Simulation summary

At the r2SCAN+rVV10 level, cubic Cs2KGdI6 (Fm-3m, No. 225) shows a formation energy of -1.68 eV per atom.

According to r2SCAN+rVV10, monoclinic CsPuVSe4 (P2_1/m, No. 11) has a formation energy of -1.39 eV per atom.

At the r2SCAN+rVV10 level, tetragonal SrPdBr4 (I-4m2, No. 119) shows a formation energy of -1.33 eV per atom.

At the DFT-r2SCAN level, rhombohedral V2Mo2Al3 (R-3m, No. 166) shows a formation energy of -0.24 eV per atom.